Computed values

r2SCAN+DMFT at 600 K with J = 0.52 eV and a fixed double counting run on Al1 Fe1 Mn1 (space group P6₃/mmc), j: 0.52, double counting: fixed, bands: r2scan, kelvin: 600 finished: magnetic-ion share of the DMFT DOS at the gap edge where that share is smaller (0 if gapless or if a wide band sets the gap) = 0.00 %